Calculated properties

formula  symmetry  system  method  remark  result
α-Al2O3  -  N on the O site, net spin 1 μB at charge 0 and 0 μB at charge -1  r2SCAN  from an extrapolated curve; such barriers missed their lab check, and real ones can be far lower  classical activation energy for hole capture at charge -1, from the CC diagram 0.15 eV
amorphous HfO2 on amorphous In2O3  -  O atom (bonded to 1 N at 1.31 Å and 2 In at 2.26 to 2.34 Å; bonded to the added N; 1.7 Å into the amorphous In2O3 from the interface) at an O vacancy with 2 N in place of 2 O beside it (charge +5; spin moment 1 μB; 0.7 Å into the amorphous In2O3 from the interface) in a stack  r2SCAN ΔSCF on HSE06 geometries  atoms' shifts narrowly missed their lab check; one small model of the interface; the mean of any spin-split line; includes a wider rearrangement of the stack; an unsure alignment; atoms move off their sites; the defect has rebonded away from its first site  O 1s core-level shift relative to the same atom in the defect-free structure 1.89 eV
bare (111)-oriented palladium surface  -  surface Pd atom (bonded to H and 9 Pd, and to Si of the adsorbate; 0.1 Å above the adsorbate-free surface's top heavy atom; one of 4 alike) beside reacted Si2H6 (split into 2 × SiH (on Pd) and 4 × H (on Pd)), coverage 0.95 per nm²  r2SCAN ΔSCF on r2SCAN+rVV10 geometries  its lab check passed, but had no case like this; other products may be lower  Pd 3d5/2 core-level binding energy (CLBE, Fermi-level reference, aligned to one measured peak) 336.14 eV; Pd 3d5/2 chemical shift referenced to the substrate's own Pd 3d5/2 line 1.06 eV; initial-state Pd 3d5/2 chemical shift referenced to the substrate signal 0.41 eV; relaxation contribution to the Pd 3d5/2 chemical shift with respect to the substrate peak 0.65 eV
an extra W atom in amorphous SiOₓ with x = 1.5  -  mean over cells' lowest sites  r2SCAN  not checked against measurements; the glass is a bond-switching model; inside a band  transition level ε(+1/+2) measured from the VBM -0.01 eV
β-Si3N4(0001) with 6.0 NH2 and 6.0 NH per nm²  -  band of the skeletal bend at C bonded to O and Ru (mixed with the antisymmetric Ru-C stretch of C bonded to O and Ru; skeletal bend at Ru bonded to six C and N; the lower in wavenumber of 2 such; one mode per cell) at the reacting site after the step Ru(chd)(CO)3 → Ru(chd)(CO)2* + CO (chd = 1,3-cyclohexadiene), 1.5 nm² cell  r2SCAN+rVV10  not checked against measurements; the product may have lower forms  out-of-plane IR intensity per cell 0.0 km/mol
ZnInGaO4 (zinc indium gallium oxide)  #160  Be on the Ga site, ordered model, charge -1, no free-carrier scattering, 1e20 defects/cm³, 300 K, relaxation-time approximation  HSE06 (partly with r2SCAN force constants) + T-matrix and Boltzmann transport  the same calculation in r2SCAN missed its lab check on dopants that give free carriers; the defect's scattering is probably a little low; the real, disordered material conducts heat much less well  phonon mean free path Λ corresponding to a normalized cumulative thermal conductivity of 50% 200 nm
2H-MoTe2 (P63/mmc) with Br on 6.25% of the Te sites (1.6×10²¹ cm⁻³)  -  bulk layered crystal, periodic array of neutral dopants, at the undoped r2SCAN+rVV10 lattice, site symmetry m, no spin-orbit coupling  TASK on r2SCAN+rVV10 geometries  not checked against measurements; another form is close in energy, and other methods may prefer it  separation of the K conduction valley above the conduction band edge in the pristine host 0.027 eV; energy of the K valence-band valley below the valence-band maximum in the undoped host 0.038 eV; change on doping in the depth of the valence valley at K below the valence band edge -0.042 eV
Co(CH2CHCH)(CO)3–H bond-breaking step Co(CH2CHCH2)(CO)3* → Co(CH2CHCH)(CO)3* + H* on Si-terminated CoSi2(111) with 2.7 N(CH3)2 nm⁻² preadsorbed  -  1.49 nm² cell  harmonic transition-state theory on rev-vdW-DF2  this method missed its lab check on clean surfaces' barriers; any barrier to entering the layer is left out; may be too fast, as any rise to the separated fragments isn't counted  log₁₀ of the reaction probability per gas-surface collision at 300 °C, without blocking by the layer -1.3
zinc-blende GeSi  -  W on the Ge site, ordered model, charge -2, no free-carrier scattering, 1e20 defects/cm³  PBEsol (partly with r2SCAN force constants) + T-matrix and Boltzmann transport  the same calculation in r2SCAN missed its lab check on dopants that give free carriers; from a small supercell, whose images affect the defect strongly; the real, disordered material conducts heat much less well  average mass-only phonon-defect scattering rate at 0.5 THz 0.030 ns⁻¹; average mass-only phonon-defect scattering rate at 1 THz 0.67 ns⁻¹; average mass-only phonon-defect scattering rate at 1.5 THz 7.6 ns⁻¹; average mass-only phonon-defect scattering rate at 2 THz 110 ns⁻¹; average mass-only phonon-defect scattering rate at 3 THz 32 ns⁻¹; average mass-only phonon-defect scattering rate at 4 THz 31 ns⁻¹
gas-phase ion-pair formation e⁻ + MgH(NEt2) → MgH⁻ + NEt2⁺ (rearranged) + e⁻  -  -  CCSD(T)//ωB97X-D3(BJ)  not checked against measurements  thermodynamic energy threshold E_thr at 0 K 7.42 eV
bare Cu2O(111)  -  surface O atom (bonded to H and 3 Cu; donating an H bond to O; 0.4 Å below the adsorbate-free surface's top heavy atom) beside reacted 2,2,6,6-tetramethyl-3,5-heptanedione (enol) (split into C11H19O2 (on Cu) and H (on O)), coverage 0.81 per nm²  HSE06 ΔSCF on r2SCAN+rVV10 geometries  its lab check passed, but had no case like this; another termination may be more stable; the surface is metastable, as it has a lower form; includes a rearrangement of the slab; other products may be lower  O 1s core ionization energy (relative to the vacuum level of the surface with no adsorbate, calibrated using one experimental peak) 537.61 eV; O 1s chemical shift referenced to the substrate's own O 1s line 1.94 eV
non-crystalline Ga-Zn oxide of metal composition Ga:Zn = 5:1  -  O atom (bonded to 2 Ga and 1 Zn at 1.86 to 2.01 Å), defect-free, quenched sample 8  HSE06 on r2SCAN geometries  such values missed their lab check; a learned potential made the glass; the sign means little, as η is near 1  NQCC C_Q for ¹⁷O 4.69 MHz
In-Ga-Zn oxide (amorphous, 3:2:1 metal atomic ratio)  -  In atom (neighbours O at 2.13, 2.13, 2.14, 2.16, 2.17 and 2.35 Å; nearest metal Ga at 2.98 Å; 2.5 Å from the defect) at interstitial H (charge +1; as a hydroxyl; nearest metals In at 2.5 Å, In at 2.5 Å, In at 2.6 Å, In at 3.1 Å and Ga at 3.3 Å)  r2SCAN ΔSCF  not checked against measurements; a learned potential made the glass; without the cell's charged background, about 0.2 eV higher per unit of positive charge  In 3d core-level binding energy shift relative to the In average in the defect-free film 0.02 eV
In-Ga-Zn oxide (amorphous, 5:1:3 metal atomic ratio)  -  In atom (neighbours O at 2.06, 2.09, 2.15 and 2.19 Å; H at 1.84 Å; nearest metal Zn at 3.15 Å; 1.84 Å from the defect) at an O vacancy holding two H (charge 0; as two H on metals; the missing O was bonded to 2 In and 2 Zn; nearest metals In at 2.1 Å, Zn at 2.3 Å, In at 2.4 Å, Zn at 2.6 Å and Zn at 3.7 Å)  LAK on r2SCAN geometries  such values missed their lab check, which had only other elements; a learned potential made the glass  ¹¹⁵In quadrupolar coupling constant C_Q -211 MHz; quadrupolar asymmetry 0.61
Ru(0001) with a quarter monolayer of atomic oxygen adsorbed at hcp hollows in a (2×2) arrangement  -  O atom (bonded to C; one of 3 alike) of intact adsorbed Cr(CO)6, coverage 0.99 per nm²  RPBE ΔSCF on r2SCAN+rVV10 geometries  not checked against measurements; at best metastable, as a reacted form is lower  ΔBE(O 1s) vs. O bonded to C in Cr(CO)6(g) (adsorbate-free surface work function Φ added) -1.80 eV
bare (111)-oriented copper surface  -  N atom (bonded to H and 2 C, and to Cu of the surface) of intact adsorbed HNEt2, coverage 1.14 per nm²  r2SCAN on r2SCAN+rVV10 geometries  -  net Bader charge of the nitrogen atom in the ground state -1.13 e; Bader charge on core-ionised N, counting the hole's positive charge -1.19 e; adsorbate's uptake of Bader electrons in response to core ionisation (overstates the charge transfer) 0.41